Simulation summary

amorphous In-Ga-Zn oxide (In:Ga:Zn = 1:3:6), Ga atom (neighbours O at 1.85, 1.86 and 1.91 Å; H at 1.54 Å; nearest metal Zn at 3.01 Å; 1.54 Å from the defect) at an O vacancy holding one H (charge -1; as H on metal; the missing O was bonded to 1 In, 1 Ga and 1 Zn; nearest metals Ga at 2.1 Å, Zn at 2.3 Å, Zn at 3.1 Å, In at 3.4 Å and Zn at 3.5 Å) by DFT-r2SCAN (remark: such values missed their lab check; a learned potential made the glass; it may ionize in a larger cell; metals trap two of the electrons, and in HSE06 such forms are almost never as stable as charge +1) → quadrupole coupling C_Q of ⁷¹Ga -28.3 MHz, field-gradient asymmetry η 0.58
amorphous form of Ga₂O₃, Ga atom (bonded to 4 O at 1.85 to 1.87 Å), pristine, quenched model 4 by DFT-r2SCAN (remark: such values missed their lab check; a learned potential made the glass) → quadrupole coupling C_Q of ⁷¹Ga -18.8 MHz, field-gradient asymmetry η 0.17
amorphous InGaZnO4 (cooled at 270 K/ps), Ga atom (bonded to 5 O at 1.90 to 2.03 Å), defect-free, quenched sample 1 by HSE06 on r2SCAN geometries (remark: such values missed their lab check; a learned potential made the glass) → quadrupole coupling C_Q of ⁷¹Ga 8.4 MHz
a-InGaZnO (In:Ga:Zn = 1:1:2), Ga atom (bonded to 4 O; 3.53 Å from the defect) at interstitial H (charge -1; as a hydroxyl; nearest metals Zn at 2.6 Å, Zn at 2.6 Å, Ga at 2.6 Å, Ga at 2.6 Å and In at 2.9 Å) by DFT-r2SCAN (remark: such values missed their lab check; a learned potential made the glass; metals trap two of the electrons, and in HSE06 such forms are almost never as stable as charge +1; includes a lasting rearrangement of the glass) → quadrupole coupling C_Q of ⁷¹Ga -7.0 MHz, field-gradient asymmetry η 0.83
amorphous In-Ga-O with In:Ga = 3:1, Ga atom (bonded to 4 O; 2.75 Å from the defect) at an O vacancy holding one H (charge -1; as H on metal; the missing O was bonded to 1 In and 2 Ga; nearest metals Ga at 1.7 Å, Ga at 1.9 Å, In at 2.0 Å, In at 3.2 Å and Ga at 3.2 Å) by HSE06 on r2SCAN geometries (remark: such values missed their lab check; a learned potential made the glass; it may ionize in a larger cell; metals trap two of the electrons, and in HSE06 such forms are almost never as stable as charge +1) → quadrupole coupling C_Q of ⁷¹Ga 20.4 MHz
a-InGaZnO (In:Ga:Zn = 2:2:1), Ga atom (bonded to 4 O at 1.85 to 1.89 Å), pristine, quenched model 2 by r2SCAN with semicore states (remark: such values missed their lab check; a learned potential made the glass) → quadrupole coupling C_Q of ⁷¹Ga -17.3 MHz
amorphous Ga-Zn-O with Ga:Zn = 5:1, Ga atom (bonded to 5 O at 1.83 to 2.00 Å), pristine, quenched model 1 by r2SCAN with semicore states (remark: such values missed their lab check; a learned potential made the glass) → quadrupole coupling C_Q of ⁷¹Ga -8.4 MHz
amorphous In-Ga-O with In:Ga = 1:5, Ga atom (bonded to 4 O; 2.63 Å from the defect) at interstitial H (charge -1; as a hydroxyl; nearest metals Ga at 2.6 Å, Ga at 2.6 Å, In at 2.8 Å, Ga at 3.1 Å and Ga at 3.1 Å) by HSE06 on r2SCAN geometries (remark: such values missed their lab check; a learned potential made the glass; metals trap two of the electrons, and in HSE06 such forms are almost never as stable as charge +1) → quadrupole coupling C_Q of ⁷¹Ga -15.3 MHz
a-InGaZnO (In:Ga:Zn = 4:1:1), Ga atom (bonded to 4 O; to 5 O without the defect; 1.70 Å from the defect) at an O vacancy (charge 0; the missing O was bonded to 2 In and 2 Ga; nearest metals Ga at 1.5 Å, Ga at 1.7 Å, In at 2.3 Å, In at 2.4 Å and Ga at 3.4 Å) by DFT-r2SCAN (remark: such values missed their lab check; a learned potential made the glass; the structure isn't a minimum in HSE06) → quadrupole coupling C_Q of ⁷¹Ga 15.4 MHz, field-gradient asymmetry η 0.38
amorphous In-Ga-Zn oxide (In:Ga:Zn = 4:2:3), Ga atom (bonded to 5 O at 1.83 to 2.01 Å), defect-free, quenched sample 5 by HSE06 on r2SCAN geometries (remark: such values missed their lab check; a learned potential made the glass) → quadrupole coupling C_Q of ⁷¹Ga 9.5 MHz
a-InGaZnO (In:Ga:Zn = 1:3:2), Ga atom (bonded to 5 O; 3.94 Å from the defect) at an O vacancy holding one H (charge -1; as H on metal; the missing O was bonded to 2 In, 1 Ga and 1 Zn; nearest metals Ga at 1.8 Å, In at 1.9 Å, Zn at 2.6 Å, In at 3.0 Å and Ga at 3.6 Å) by LAK on r2SCAN geometries (remark: such values missed their lab check; a learned potential made the glass; it may ionize in a larger cell; metals trap two of the electrons, and in HSE06 such forms are almost never as stable as charge +1) → quadrupole coupling C_Q of ⁷¹Ga 10.3 MHz
a-InGaZnO (In:Ga:Zn = 2:3:1), Ga atom (bonded to 5 O; 2.87 Å from the defect) at an O vacancy holding two H (charge +2; as one H on metal and a hydroxyl; the missing O was bonded to 1 In and 2 Ga; nearest metals Ga at 2.0 Å, In at 2.0 Å, Ga at 2.5 Å, Zn at 3.5 Å and Ga at 3.5 Å) by LAK on r2SCAN geometries (remark: such values missed their lab check; a learned potential made the glass) → quadrupole coupling C_Q of ⁷¹Ga -24.4 MHz
a-InGaZnO (In:Ga:Zn = 3:1:1), Ga atom (bonded to 5 O at 1.88 to 2.01 Å), pristine, quenched model 2 by LAK on r2SCAN geometries (remark: such values missed their lab check; a learned potential made the glass) → quadrupole coupling C_Q of ⁷¹Ga 7.1 MHz
a-InGaZnO (In:Ga:Zn = 2:1:1), Ga atom (with a share of the trapped electrons; neighbours O at 1.89, 1.93, 2.01 and 2.31 Å; nearest metal Zn at 2.73 Å; 1.78 Å from the defect) at an O vacancy (charge 0; the missing O was bonded to 1 In, 1 Ga and 2 Zn; nearest metals In at 1.5 Å, Ga at 1.8 Å, Zn at 1.8 Å, Zn at 2.8 Å and Ga at 3.7 Å) by DFT-r2SCAN (remark: such values missed their lab check; a learned potential made the glass) → quadrupole coupling C_Q of ⁷¹Ga 18.5 MHz, field-gradient asymmetry η 0.64
amorphous In-Ga-O with In:Ga = 1:2, Ga atom (bonded to 4 O at 1.82 to 1.87 Å), pristine, quenched model 1 by r2SCAN with semicore states (remark: such values missed their lab check; a learned potential made the glass) → quadrupole coupling C_Q of ⁷¹Ga 19.0 MHz
amorphous In-Ga-O with In:Ga = 1:1, Ga atom (bonded to 4 O; 2.74 Å from the defect) at interstitial H (charge -1; as H on metal; nearest metals In at 1.8 Å, Ga at 2.7 Å, In at 2.8 Å, Ga at 2.9 Å and Ga at 3.1 Å) by DFT-r2SCAN (remark: such values missed their lab check; a learned potential made the glass; usually not the lowest form at this charge) → quadrupole coupling C_Q of ⁷¹Ga -17.8 MHz, field-gradient asymmetry η 0.72
a-InGaZnO (In:Ga:Zn = 1:2:1), Ga atom (bonded to 5 O; to 6 O without the defect; 3.79 Å from the defect) at interstitial H (charge -1; as a hydroxyl; nearest metals Ga at 2.5 Å, Ga at 2.6 Å, Ga at 2.6 Å, Ga at 2.6 Å and In at 2.6 Å) by DFT-r2SCAN (remark: such values missed their lab check; a learned potential made the glass; metals trap two of the electrons, and in HSE06 such forms are almost never as stable as charge +1) → quadrupole coupling C_Q of ⁷¹Ga 16.4 MHz, field-gradient asymmetry η 0.65